Simulation summary

Formula & Symmetry & Case & Functional & Remark & Result & experiment \\
\hline
triclinic molybdenum ruthenium telluride (Mo$_2$RuTe$_4$) & P$\bar{1}$ & (010) slab, 13.9 Å film & SCAN+rVV10 & - & IP 4.83 eV & - \\
ilmenite cadmium metastannate & - & Rh at the Sn position, 1 in 8 & BLYP & - & net μ$_{spin}$ per cell 1 Bohr magnetons; maximum spin magnetic moment on a single atom 0.543 Bohr magnetons & - \\
monoclinic Rb$_2$TiBr$_4$I$_2$ & C2/m & - & SCAN+rVV10 & - & calculated minimum direct band gap 1.528 eV & - \\
trigonal Zn$_6$S$_5$Se & P31m & (10$\bar{1}$0) slab, 17.2 Å film & LDA & - & IP 5.99 eV & - \\
monoclinic potassium chromium sulfide (KCr$_5$S$_8$) & C2/m & neutral vacancy on the S sublattice (site 1 of 4), 28-atom cell & r2SCAN & not the ground state & net μ$_{spin}$ per cell 32 Bohr magnetons; maximum spin magnetic moment on a single atom 3.238 Bohr magnetons & - \\
monoclinic magnesium scandium manganese sulfide (Mg$_2$Sc$_2$MnS$_6$) & C2/m & (110) slab, 15.7 Å film & PET-OMat-S (machine-learned potential) & - & surface energy σ 0.65 J m-2 & - \\
monoclinic rubidium calcium bromide (Rb$_2$CaBr$_4$) & C2/m & Se at the Br position (next to 2 Ca), 1 in 20 & PBEsol & - & substitution energy 2.73 eV & - \\
monoclinic ordered Ga$_{0.4}$Al$_{0.6}$P$_{0.2}$Sb$_{0.4}$As$_{0.4}$ & C2 & - & HSE06 & - & enthalpy of mixing ΔH$_{mix}$ from the Imm2 end members Ga$_2$Al$_3$PAs$_4$ and Ga$_2$Al$_3$PSb$_4$ 12.64 meV atom⁻¹ & - \\
hexagonal MgO (magnesium oxide) & P6$_3$mc & (11$\bar{2}$0) slab, 8.1 Å film & r2SCAN & - & IP 5.73 eV & MgO (Fm-3m): ionisation energy = 9.1 eV (UPS) \\
MnSe2O5 & C2/c & neutral Se interstitial, 32-atom cell & HSE12s & - & calculated largest spacing between adjacent energy levels near the Fermi level 3.147 eV; calculated ε(lowest unoccupied) − ε(highest occupied) 3.147 eV; net μ$_{spin}$ per cell 20 Bohr magnetons; maximum spin magnetic moment on a single atom 4.512 Bohr magnetons & - \\
cubic ordered PbSi$_{0.5}$Ge$_{0.5}$O$_3$ & Fm$\bar{3}$m & - & MS2 & - & directionally averaged hole effective mass (harmonic mean) 0.479 m₀ & - \\
tetragonal lanthanum cobalt boride (LaCo$_4$B$_4$) & P4$_2$/n & (001) slab, 5.6 Å film & HSE06 & - & N(E) within ~0.2 eV of E$_F$ 0.388 states/eV per atom & - \\